First-principles data

CsHSe (112̄0) surface [R3m, No. 160], 16.8 Å film by DFT (PBEsol) → CBM depth below vacuum 1.72 eV
BaHf₂O₆Pb [Amm2, No. 38] by DFT (r2SCAN) → cell length a 8.310 Å, unit-cell edge length b 5.872 Å, lattice constant c 5.927 Å
ordered Mg₀.₂₅Cd₀.₇₅S [P4̄m2, No. 115], Se_S defect (next to 2 Cd and 2 Mg), 1 in 16 by DFT (PBEsol) → energy of substitution 0.29 eV
ordered Si₀.₅Sn₀.₅ (100) surface [C2, No. 5], 3.8 Å film, hydrogen-capped by optB88-vdW → CBM depth below vacuum 2.76 eV